First-principles data

When a random alloy of GaSb0.756P0.244 [F-43m] is calculated with r2SCAN+rVV10, the mean nearest neighbour distances (Ga–Sb) is 2.63 Å and the mean nearest neighbour distances (Ga–P) is 2.41 Å. When a random alloy of In0.25Ga0.75N [P63mc] is calculated with DFT (r2SCAN), the mean nearest neighbour distances (In–N) is 2.13 Å and the mean nearest neighbour distances (Ga–N) is 1.96 Å.